| Crystal | Symmetry | System | Functional | Remark | Result |
|---|---|---|---|---|---|
| zinc-blende ZnSe | F-43m | interstitial Fe, charge +1, 3 unpaired electrons, no free-carrier scattering | HSE06 (partly with r2SCAN force constants) + T-matrix and Boltzmann transport | the same calculation in r2SCAN missed its lab check on dopants that give free carriers; the defect's scattering is probably a little low; leaves out scattering by the defect's spin or reorientation | κL at room temperature with 1 × 10¹⁷ defects/cm³ 17.5 W/(m·K); lattice thermal conductivity at room temperature for a defect concentration of 1 × 10¹⁸ cm⁻³ 17.5 W/(m·K); lattice thermal conductivity at room temperature for a defect concentration of 1 × 10¹⁹ cm⁻³ 16.9 W/(m·K); kph (300 K, defect conc. 1e20 cm⁻³) 13.7 W/(m·K); lattice thermal conductivity at room temperature for a defect concentration of 1 × 10²¹ cm⁻³ 7.12 W/(m·K) |
| reaction [Sn(C5H7O2)(H2O)2]⁺(aq) ⇌ [Sn(C5H7O2)(OH)(H2O)](aq) + H⁺(aq) | - | ligand, in any protonation state: acetylacetonate | r2SCAN-D4/SMD//B3LYP-D4 with no outer waters and a literature proton hydration energy | the same calculation in ωB97M-V/SMD missed its lab check; the method's mean absolute error on like measurements is 4.0 log units | ionisation constant pKa at 25 °C 4.3 |
| amorphous indium zinc oxide with an atomic In:Zn ratio of 1:2 | - | O atom (bonded to 3 Zn at 1.87 to 1.91 Å), quenched structure 6, no defects | HSE06 on r2SCAN geometries | such values missed their lab check; a learned potential made the glass | C_Q (e²qQ/h) of ¹⁷O 5.03 MHz |
| amorphous In-Zn oxide (In:Zn = 5:1) | - | In atom (neighbours O at 2.03, 2.06, 2.12, 2.23 and 2.40 Å; nearest metal In at 3.27 Å; 2.74 Å from the defect) at interstitial H (charge +1; as a hydroxyl; nearest metals In at 2.5 Å, In at 2.6 Å, In at 2.7 Å, In at 2.8 Å and In at 3.2 Å) | r2SCAN | such values missed their lab check, which had only other elements; a learned potential made the glass | C_Q (e²qQ/h) of ¹¹⁵In -325 MHz; asymmetry parameter of the nuclear quadrupole interaction 0.47 |